DFT results

[SCAN] In₅GaAs₂Sb₄ in Cm (remark: doubtful: it includes the strain energy of another functional's geometry): ΔEf = -0.20 eV atom⁻¹
[PBEsol] Ir₂Rh₉Co in P4/mmm, neutral Ir_{Co}, calculated in a cell of 48 atoms (remark: not the ground state): average DOS within approximately ±0.4 eV of the Fermi level = 1.263 states/eV per atom, spin polarisation in the vicinity of the Fermi level = -1.31 %, net magnetic moment of the simulation cell (spin only) = 5.806 μ_B, largest atomic spin magnetic moment = 1.620 μ_B
[SevenNet-0+D3(BJ) (machine-learned potential)] Zn12SbAs7O24 in P1: bulk modulus = 24 GPa
[HSE06] Sc₂IrO₆ in P4₂/mnm, Sr_{Sc}, 1/8 substitution (remark: doubtful: it includes the strain energy of another functional's geometry): substitutional energy = 4.96 eV
[r²SCAN] HfTiW₁₄ in Cmmm: average DOS within approximately ±0.4 eV of the Fermi level = 0.452 states/eV per atom
[HSE06+D3(BJ)] Ta₂Se₉ in P-1: calculated largest energy gap near the Fermi level = 1.295 eV, calculated E_LUMO − E_HOMO = 1.295 eV
[PBEsol] Ni₇Au₂ in P-31m, Pt_{Ni} (next to 6 Au and 6 Ni), 1/21 substitution (remark: doubtful): net magnetic moment of the simulation cell (spin only) = 12.3 μ_B
[r²SCAN] BeZnS₂ in Pna2₁ (remark: doubtful): electron band mass = 0.46 m₀